Calculated properties

cubic cobalt (space group Fm$\bar{3}$m), interstitial C paired with Cu substituting for Co, supercell of 108 sites, pair distance 1.93 Å, 4 shared host neighbours, C with 5 neighbouring Co by DFT-r2SCAN → local magnetic moment on Cu 0.02 Bohr magnetons, local magnetic moment on C 0.14 Bohr magnetons